pristine Mo(110), surface Mo atom (bonded to 10 Mo, and to 3 C and Pt of the adsorbate; 0.2 Å above the adsorbate-free surface's top heavy atom) beside the adsorbed product of the step Pt(MeCp)Me3 → Pt(MeCp)Me2* + Me*, at a coverage of 0.89/nm² by PBEsol ΔSCF on r2SCAN+rVV10 geometries (remark: its lab check passed, but had no case like this; the product may have lower forms) -> Mo 3d5/2 core-electron binding energy (CEBE) from E_F on a scale anchored to one measured line 228.16 eV, Mo 3d5/2 core-level shift with respect to the substrate line 0.27 eV